Calculated properties

We ran BEEF-vdW on trigonal SnMoS$_{3}$Te (space group P3m1, no. 156) and found that its ΔH$_{f}$ is -0.39 eV/atom.
When hexagonal Hf$_{2}$NSe (space group P6$_{3}$/mmc, no. 194) is calculated with HSE06 (remark: doubtful: it includes the strain energy of another functional's geometry), the ΔH$_{f}$ is -1.39 eV/atom.
When monoclinic Sr$_{2}$Ca$_{2}$Cd$_{2}$P$_{2}$BiSb (space group Cm, no. 8) is calculated with GGA-PBEsol, the ΔH$_{f}$ is -0.87 eV/atom.
When monoclinic Sc$_{6}$BiSbPS$_{3}$ (space group C2, no. 5) is calculated with SCAN (remark: doubtful: it includes the strain energy of another functional's geometry), the ΔH$_{f}$ is -1.59 eV/atom.
We ran r²SCAN on orthorhombic SrLaRu (space group Cmcm, no. 63) and found that its ΔH$_{f}$ is -0.03 eV/atom.
We ran SCAN on SrCu2Sn (space group R-3m) and found that its ΔH$_{f}$ is -0.32 eV/atom.
When tetragonal Al$_{4}$P$_{3}$As (space group P$\bar{4}$m2, no. 115) is calculated with rSCAN, the ΔH$_{f}$ is -0.74 eV/atom.
When monoclinic Zr$_{2}$N$_{2}$O (space group C2/m, no. 12) is calculated with MACE-MPA-0 (machine-learned potential), the ΔH$_{f}$ is -2.08 eV/atom.
When cubic Mn$_{4}$Co$_{4}$BiSb$_{3}$ (space group P$\bar{4}$3m, no. 215) is calculated with TM (remark: doubtful: it includes the strain energy of another functional's geometry), the ΔH$_{f}$ is -0.05 eV/atom.
We ran LDA on hexagonal Ti$_{4}$Al$_{3}$ (space group P6/mmm, no. 191) and found that its ΔH$_{f}$ is -0.37 eV/atom.
When monoclinic AgAlSTe (space group Cc, no. 9) is calculated with optB86b-vdW, the ΔH$_{f}$ is -0.56 eV/atom.
We ran LDA on BePbZn2S4 (space group I-42m) and found that its ΔH$_{f}$ is -0.75 eV/atom.
We ran r²SCAN on tetragonal FeCu$_{5}$Pt$_{2}$ (space group I4/mmm, no. 139) (remark: not the ground state) and found that its ΔH$_{f}$ is -0.13 eV/atom.
When hexagonal SrCuGe (space group P6$_{3}$/mmc, no. 194) is calculated with r²SCAN, the ΔH$_{f}$ is -0.47 eV/atom.
When rhombohedral Si$_{5}$CGe$_{4}$ (space group R3m, no. 160) is calculated with r²SCAN+SOC (remark: doubtful: it includes the strain energy of another functional's geometry), the ΔH$_{f}$ is 0.23 eV/atom.
We ran r²SCAN on cubic RhAsTe (space group P2$_{1}$3, no. 198) and found that its ΔH$_{f}$ is -0.56 eV/atom.